Simulation summary

| Crystal | System | Method | Remark | Energy of the transition state relative to the gas-phase reactant [eV] |
|---|---|---|---|---|
| cleavage of adsorbed N2H4 into 2 surface-bound NH2 fragments on the (10-15) surface of ruthenium already carrying 1.8 acetylacetonate groups per square nanometer | 1.69 nm² cell, acac: acetylacetonate | r2SCAN+rVV10//rev-vdW-DF2 | the same calculation in rev-vdW-DF2 missed its lab check on clean surfaces' barriers; any barrier to entering the layer is left out | -2.28 |